Simulation summary

When La4CoNi3O10 (P-1, #2) is calculated with HSE06, the net magnetization is 0.3 μB/atom.

We ran TM on Fe3Au5CoNi (Pm) (on the lattice of Fe3Pt5CoNi) and found that its net magnetization is 1.1 μB/atom.

We ran PBEsol on Fe4Co3Pt (I4/mmm, #139) and found that its net magnetization is 2.0 μB/atom.

When FeRhCu (P4/nmm, #129) is calculated with LDA, the net magnetization is 0.7 μB/atom.

When Mn2IrCo2PdGa2 (P-4m2, #115) (P = 8 GPa) is calculated with PBEsol, the net magnetization is 1.1 μB/atom.

When CrAsS2 (C2/m, #12) (using the CrSbS2 cell parameters) is calculated with r2SCAN, the net magnetization is 0.0 μB/atom.

We ran r2SCAN on Fe11Si (Cmmm, #65) (P = 3 GPa) and found that its net magnetization is 2.3 μB/atom.

We ran WC on Mn2Co3Si (P63/mmc, #194) and found that its net magnetization is 1.8 μB/atom.

When Sc4TiSe3 (Cmmm, #65) is calculated with HSE06 (remark: not the ground state), the net magnetization is 0.5 μB/atom.

We ran PBEsol on AlB2-type plutonium diboride (+2% uniaxial strain parallel to [0001]) (remark: not the ground state) and found that its net magnetization is 1.3 μB/atom.

When UCoAl (P-62m, #189) ((0001) in-plane biaxial strain of +1.5%) is calculated with r2SCAN (remark: doubtful: a reported test of magnetic order or of stability may not show what is said of it), the net magnetization is 0.5 μB/atom.

We ran PBEsol on CrPt2 (Cm, #8) (remark: doubtful) and found that its net magnetization is 0.1 μB/atom.

When FeCoPd4Cu10 (C2/m, #12) is calculated with PBEsol, the net magnetization is 0.3 μB/atom.

When trigonal K3ErV2O8 is calculated with PBEsol, the net magnetization is 0.2 μB/atom.

When Ni5Sn (R32) (spins alternating (10-10) planes) is calculated with HSE06, the net magnetization is 0.0 μB/atom.

When Mn2CrGaO6 (R3, #146) is calculated with vdW-DF-C09, the net magnetization is 0.5 μB/atom.

When MnRhNiAl (Pmmm, #47) is calculated with LDA, the net magnetization is 1.1 μB/atom.

When USn (I41/amd, #141) is calculated with PBEsol+SOC, the net magnetization is 1.1 μB/atom.

We ran HSE06 on CsNpAgS3 (Cmcm, #63) (ε_biax = +3.6% in the (001) plane, all other strains zero) and found that its net magnetization is 0.5 μB/atom.

We ran vdW-DF2 on CrMoSi3C5 (R3m, #160) and found that its net magnetization is 0.2 μB/atom.

We ran PBEsol on Cs2LiCoF6 (P-3m1, #164) and found that its net magnetization is 0.4 μB/atom.

When Mo3Pt3Co2 (Pmm2, #25) is calculated with optPBE-vdW, the net magnetization is 0.4 μB/atom.

We ran PBEsol on ZrVS2Se2 (P-6m2) (on the lattice of MoVS2Se2) and found that its net magnetization is 0.1 μB/atom.

We ran LDA (VWN) on WCoNi6 (P4/mmm, #123) and found that its net magnetization is 0.3 μB/atom.